Simulation summary

When the initial uptake of methoxo(methyl)bis(methylcyclopentadienyl)hafnium after the inhibitor pyridine (100 Pa; a layer with a one-molecule gap in each cell wherever it stays) on clean Cu(111) vs. amorphous HfO2 with 6.7 OH/nm² (at 10 Pa precursor) is calculated with transition-state theory on r²SCAN+rVV10 (no better than guessing on published processes) (remark: this method missed its lab check on sticking probabilities; first steps on ideal surfaces, not a film's selectivity; one patch of a glass that a learned potential made; the limits are for a further step that takes 1 s or no time; this approach missed its lab check on selectivity; uptake on Cu(111) may be too low; uptake on HfO2 may be too low), the lower limit of log10 of the uptake rate on Cu(111) over that on HfO2 (150 °C) is -22.9, the lower limit of log10 of the uptake rate on Cu(111) over that on HfO2 (250 °C) is -19.6, the lower limit of log10 of the uptake rate on Cu(111) over that on HfO2 (350 °C) is -2.9, the upper limit of log10 of the uptake rate on Cu(111) over that on HfO2 (150 °C) is -8.6, the upper limit of log10 of the uptake rate on Cu(111) over that on HfO2 (250 °C) is -6.5 and the upper limit of log10 of the uptake rate on Cu(111) over that on HfO2 (350 °C) is 1.4.